DFT results

Compound  Symmetry  Case  Theory  Remark  Result
Ca2SiTeSe3  Amm2, No. 38  -  HSE06  -  calculated electronic band gap 0.44 eV
TmS(001)  Fm-3m, No. 225  thickness t = 5.5 Å  r²SCAN  -  workfunction 1.88 eV
Sc2Rh3Sn2  R3m, No. 160  silicon replacing tin (11-fold site), site fraction 1/8  TM  -  N(E) within ~0.4 eV of EF 0.437 states/eV per atom
ScAuIn  P-6m2  (11-20) surface, 11.6 Å film  r2SCAN+SOC  -  workfunction 4.26 eV
Sc3Zn2Ga  P4/mmm  (110) surface, 4.7 Å film  HSEsol  doubtful: it includes the strain energy of another functional's geometry  E_surf 1.52 J m⁻²
Hf2ZrNbS8  P-3m1  Se substituting for S (site 1 of 4), 1 in 24  HSE06+D3(BJ)  -  N(E) within ~0.4 eV of EF 0.174 states/eV per atom
powellite (CaMoO4)  -  iron replacing calcium, site fraction 1/4  PBEsol+DMFT  -  maximum dynamically screened moment of a d shell in the paramagnetic state 3.912 μB; max. d-shell μ_inst 3.926 μB
TaNi6Zn  P4/mmm, No. 123  tungsten replacing tantalum, site fraction 1/4  PBEsol  -  N(E) within ~0.4 eV of EF 0.785 states/eV per atom